When the gas-phase reaction YCp3(NH2Me) → YCp3 + MeNH2 is calculated with a collision-limit estimate on ωB97M-V//PBE0-D3(BJ) (remark: not checked against measurements), the log10 of an upper bound on the high-pressure rate constant in s⁻¹ (200 °C) is 8.5, the log10 of an upper bound on the high-pressure rate constant in s⁻¹ (300 °C) is 10.1 and the log10 of an upper bound on the high-pressure rate constant in s⁻¹ (400 °C) is 11.2. When the gas-phase reaction GaCl2(Me-amd) → GaCl(Me-amd) + Cl (Me-amd: N,N'-dimethylacetamidinato) is calculated with a collision-limit estimate on CCSD(T)//PBE0-D3(BJ) (remark: not checked against measurements), the log10 of an upper bound on the high-pressure rate constant in s⁻¹ (200 °C) is -31.6, the log10 of an upper bound on the high-pressure rate constant in s⁻¹ (300 °C) is -23.1 and the log10 of an upper bound on the high-pressure rate constant in s⁻¹ (400 °C) is -17.2. We ran a collision-limit estimate on ωB97M-V//PBE0-D3(BJ) on the gas-phase reaction AlMe(NMe2)2 → AlMe(NMe2) + NMe2 (remark: not checked against measurements) and found that its log10 of an upper bound on the high-pressure rate constant in s⁻¹ (200 °C) is -23.6, its log10 of an upper bound on the high-pressure rate constant in s⁻¹ (300 °C) is -16.0 and its log10 of an upper bound on the high-pressure rate constant in s⁻¹ (400 °C) is -10.8. We ran a collision-limit estimate on ωB97M(2)//PBE0-D3(BJ) on the gas-phase reaction ZrCl3(NCO) → ZrCl3 + NCO (remark: not checked against measurements) and found that its log10 of an upper bound on the high-pressure rate constant in s⁻¹ (200 °C) is -35.4, its log10 of an upper bound on the high-pressure rate constant in s⁻¹ (300 °C) is -26.0 and its log10 of an upper bound on the high-pressure rate constant in s⁻¹ (400 °C) is -19.4. We ran a collision-limit estimate on ωB97M-V//PBE0-D3(BJ) on the gas-phase reaction HfF4 → HfF3 + F (remark: not checked against measurements) and found that its log10 of an upper bound on the high-pressure rate constant in s⁻¹ (200 °C) is -55.8, its log10 of an upper bound on the high-pressure rate constant in s⁻¹ (300 °C) is -43.0 and its log10 of an upper bound on the high-pressure rate constant in s⁻¹ (400 °C) is -34.1. When the gas-phase reaction SiH2I2 → SiH2I + I is calculated with a collision-limit estimate on r2SCAN-D4//PBE0-D3(BJ) (remark: not checked against measurements), the log10 of an upper bound on the high-pressure rate constant in s⁻¹ (200 °C) is -14.5, the log10 of an upper bound on the high-pressure rate constant in s⁻¹ (300 °C) is -9.1 and the log10 of an upper bound on the high-pressure rate constant in s⁻¹ (400 °C) is -5.2. We ran a collision-limit estimate on ωB97M(2)//PBE0-D3(BJ) on the gas-phase reaction MoH6 → MoH5 + H (remark: not checked against measurements) and found that its log10 of an upper bound on the high-pressure rate constant in s⁻¹ (200 °C) is -11.6, its log10 of an upper bound on the high-pressure rate constant in s⁻¹ (300 °C) is -6.5 and its log10 of an upper bound on the high-pressure rate constant in s⁻¹ (400 °C) is -2.9. When the gas-phase reaction GeF2Cl2 → GeF2Cl + Cl is calculated with a collision-limit estimate on PBE0-D3(BJ) (remark: not checked against measurements), the log10 of an upper bound on the high-pressure rate constant in s⁻¹ (200 °C) is -24.2, the log10 of an upper bound on the high-pressure rate constant in s⁻¹ (300 °C) is -17.0 and the log10 of an upper bound on the high-pressure rate constant in s⁻¹ (400 °C) is -11.9. We ran a collision-limit estimate on ωB97M(2)//PBE0-D3(BJ) on the gas-phase reaction ReO3(OEt) → ReO3 + OEt (remark: not checked against measurements) and found that its log10 of an upper bound on the high-pressure rate constant in s⁻¹ (200 °C) is -25.7, its log10 of an upper bound on the high-pressure rate constant in s⁻¹ (300 °C) is -17.8 and its log10 of an upper bound on the high-pressure rate constant in s⁻¹ (400 °C) is -12.2. We ran a collision-limit estimate on ωB97M-V//PBE0-D3(BJ) on the gas-phase reaction Ga(iBu)3 → Ga(iBu)2 + iBu (remark: not checked against measurements) and found that its log10 of an upper bound on the high-pressure rate constant in s⁻¹ (200 °C) is -12.3, its log10 of an upper bound on the high-pressure rate constant in s⁻¹ (300 °C) is -6.3 and its log10 of an upper bound on the high-pressure rate constant in s⁻¹ (400 °C) is -2.1. When the gas-phase reaction Mo(CO)6 → Mo(CO)5 + CO is calculated with a collision-limit estimate on ωB97M(2)//PBE0-D3(BJ) (remark: not checked against measurements), the log10 of an upper bound on the high-pressure rate constant in s⁻¹ (200 °C) is 0.3, the log10 of an upper bound on the high-pressure rate constant in s⁻¹ (300 °C) is 3.5 and the log10 of an upper bound on the high-pressure rate constant in s⁻¹ (400 °C) is 5.8. We ran a collision-limit estimate on r2SCAN-D4//PBE0-D3(BJ) on the gas-phase reaction AuCl(SMe2) → AuCl + Me2S (remark: not checked against measurements) and found that its log10 of an upper bound on the high-pressure rate constant in s⁻¹ (200 °C) is -7.8, its log10 of an upper bound on the high-pressure rate constant in s⁻¹ (300 °C) is -3.4 and its log10 of an upper bound on the high-pressure rate constant in s⁻¹ (400 °C) is -0.3.